Simulation summary

rock-salt YSb (Fm-3m) by DFT (r2SCAN) => mass per unit volume 5.84 g/cm^3, energy above the convex hull of competing phases -269 meV atom⁻¹, atomization energy per atom 4.73 eV atom⁻¹, DOS at the Fermi level 0.11 per eV per atom [observed: density 5.97 g/cm³ (298 K), cohesive energy 911 kJ/mol (heats of formation)]
Co8 Fe1 Hf3 (R3m) by DFT (r2SCAN) => mass per unit volume 11.19 g/cm^3, energy above the convex hull of competing phases 47 meV atom⁻¹, atomization energy per atom 5.35 eV atom⁻¹, DOS at the Fermi level 0.65 per eV per atom
Be1 N4 Si2 Zn1 (I-4) by DFT (r2SCAN) => mass per unit volume 4.18 g/cm^3, energy above the convex hull of competing phases 51 meV atom⁻¹, atomization energy per atom 5.35 eV atom⁻¹
Al1 Fe3 Na4 O8 (P1) by DFT (r2SCAN) => mass per unit volume 3.26 g/cm^3, energy above the convex hull of competing phases 21 meV atom⁻¹, atomization energy per atom 4.82 eV atom⁻¹
Mg1 Nb4 O10 (P1) by DFT (r2SCAN) => mass per unit volume 5.21 g/cm^3, energy above the convex hull of competing phases 73 meV atom⁻¹, atomization energy per atom 6.54 eV atom⁻¹
Bi2 Cu1 O4 (P4/ncc) by DFT (r2SCAN) => mass per unit volume 8.58 g/cm^3, energy above the convex hull of competing phases -25 meV atom⁻¹, atomization energy per atom 3.99 eV atom⁻¹ [observed: density 8.64 g/cm³ (kusachiite, X-ray density)]
Fe9 Ga1 (R-3m) by DFT (r2SCAN) => mass per unit volume 8.03 g/cm^3, energy above the convex hull of competing phases 3 meV atom⁻¹, atomization energy per atom 4.53 eV atom⁻¹, DOS at the Fermi level 0.65 per eV per atom
In2 Te4 V1 (P-3m1) by r2SCAN+rVV10 => mass per unit volume 5.69 g/cm^3, energy above the convex hull of competing phases -5 meV atom⁻¹, atomization energy per atom 3.38 eV atom⁻¹
Ba1 O6 W2 (Cmcm) by hybrid DFT (HSE06) => mass per unit volume 7.95 g/cm^3, energy above the convex hull of competing phases 80 meV atom⁻¹
Cu2 P2 U1 (P-3m1) by DFT (r2SCAN) => mass per unit volume 8.40 g/cm^3, energy above the convex hull of competing phases -88 meV atom⁻¹, DOS at the Fermi level 0.28 per eV per atom
Cr1 Mo1 O4 (Cmmm) by DFT (r2SCAN) => mass per unit volume 5.65 g/cm^3, energy above the convex hull of competing phases 17 meV atom⁻¹, atomization energy per atom 5.66 eV atom⁻¹
cubic CuTi2S4 by r2SCAN+rVV10 => mass per unit volume 3.88 g/cm^3, energy above the convex hull of competing phases -25 meV atom⁻¹, atomization energy per atom 5.13 eV atom⁻¹, DOS at the Fermi level 0.46 per eV per atom